DFT results

Within r2SCAN+D3(BJ), AlAs2GaO8 [I-4m2] (remark: doubtful: the cell and its end members may not have kept one structure) is found to have an energy of mixing from GaAsO4 and AlAsO4 in the I41/amd structure of 2.401 meV/atom.